| Crystal | Space group | Case | Functional | Remark | Specific surface energy [J m⁻²] | observed |
|---|---|---|---|---|---|---|
| InGaSb$_{2}$ (11$\bar{2}$0) | P3m1 | slab thickness = 8.9 Å | PBE+D3(BJ) | doubtful: it includes the strain energy of another functional's geometry | 0.50 | - |
| NbMo$_{5}$ (010) | Cmmm | slab thickness = 20.0 Å | PET-OMAD-S (machine-learned potential) | - | 3.04 | - |
| In$_{4}$O$_{3}$Te$_{3}$ (010) | Cm | slab thickness = 4.2 Å | PET-MAD-S 1.6 (machine-learned potential) | - | 0.30 | - |
| Ag$_{2}$ZnSnO$_{4}$ (010) | C2/m | slab thickness = 8.0 Å | LDA | doubtful: it includes the strain energy of another functional's geometry | 1.17 | - |
| MgSc2Al | Fm-3m | (110) surface, 4.9 Å film | SevenNet-l3i5 (machine-learned potential) | - | 0.85 | - |
| PdNi2 | Immm | (010) surface, 3.5 Å film | MEAM (force field) | - | 1.81 | - |
| TiO2 | Pnma | (001) surface, 18.0 Å film | GGA-PBEsol | - | 0.79 | TiO2 (rutile, P42/mnm): mean surface energy 2.2 J/m² (calorimetry) |
| hexagonal lithium iodate (10$\bar{1}$0) | - | slab thickness = 9.4 Å | MACE-MPA-0 (machine-learned potential) | - | 0.35 | - |
| CoPd | P-6m2 | (11-20) surface, 7.9 Å film | MACE-MPA-0 (machine-learned potential) | - | 1.59 | - |
| IrPtGe2 | Pmn21 | (100) surface, 3.7 Å film | GGA-PBE | doubtful: it includes the strain energy of another functional's geometry | 0.98 | - |
| GeSb$_{2}$Se$_{4}$ (11$\bar{2}$0) | R$\bar{3}$m | slab thickness = 3.9 Å | GGA-PBEsol | - | 0.06 | - |
| Zr$_{2}$CN (11$\bar{2}$0) | R$\bar{3}$m | slab thickness = 8.2 Å | r²SCAN | doubtful: it includes the strain energy of another functional's geometry | 3.12 | - |